Q: What does r2SCAN+rVV10 give for vanadium on W's site beside a vacancy of S in free-standing monolayer 2H-WS2 (remark: not checked against measurements)?
A: The binding energy (positive if they attract) (between neutral defects) is 0.12 eV.

Task: estimate the DFT-HSE06 result for Ru substituting for W adjacent to V_Se in free-standing monolayer 2H-WSe2 (remark: not checked against measurements).
Answer: binding energy (positive if they attract) (between neutral defects) 1.27 eV

Task: estimate the rev-vdW-DF2 result for W substituting for Mo adjacent to V_S in free-standing monolayer 2H-MoS2 (remark: not checked against measurements).
Answer: binding energy (positive if they attract) (between neutral defects) -0.01 eV